Calculated properties

Formula, Space group, Functional, Spin-spiral energy gain over the lowest collinear state [meV per magnetic atom], Turn angle per unit length of the magnetic spiral [° per nm], Spin-spiral period [Å], Angular deviation δθ from collinearity for the nearest twisted spin pair in the magnetic spiral [degrees]
trigonal Ba₄IrO₈, "P3₁21, #152", r2SCAN, 1.7, 408, 9, 60